Calculated properties

compound	case	theory	remark	C_Q(⁶⁷Zn) [MHz]	asymmetry parameter η of the electric field gradient tensor
amorphous InGaZnO₄ with a low mass density of 5.24 g cm⁻³	Zn atom (bonded to 4 O; 2.66 Å from the defect) at interstitial H (charge -1; as H on metal; nearest metals Ga at 1.6 Å, Ga at 1.8 Å, Ga at 2.6 Å, Zn at 2.7 Å and Zn at 3.4 Å)	r2SCAN meta-GGA	such values missed their lab check; a learned potential made the glass; usually not the lowest form at this charge	20.4	0.84